Computed values

short-circuited metal-ferroelectric-metal capacitor with (001)-oriented Pca21 Hf0.5Zr0.5O2 and TiC(110) electrodes, 8 cation planes thick, ordered alloy, rock-salt TiC strained to fit the film, single domain, polarization counted from cubic fluorite, at the interface that the polarization points away from by r²SCAN+rVV10 (remark: not checked against measurements; an electrode reconstructed; an interface reacted; the film reconstructed here) → surface density of contacts between the film's Zr and the electrode's C 3.8 per nm², minimum distance between Zr in the film and C in the electrode 2.27 Å, average length of interfacial contacts between Zr atoms of the film and C atoms of the electrode 2.38 Å, surface density of contacts between the film's Hf and the electrode's C 3.8 per nm², minimum distance between Hf in the film and C in the electrode 2.27 Å, average length of interfacial contacts between Hf atoms of the film and C atoms of the electrode 2.47 Å
bare m-ZrO2(001) surface, ordered monolayer of the alcohol C10H5F17O (R-OH → RO* + H*, R = 1H,1H,2H,2H-perfluorodecyl, H* on a surface anion), packing density 3.73 molecules/nm², 1 per supercell by optB88-vdW on rev-vdW-DF2 geometries (remark: not checked against measurements; the surface may rebuild to a lower form) → energy of reaction per attached molecule starting from the unfunctionalised substrate and the gas (negative if downhill) -3.07 eV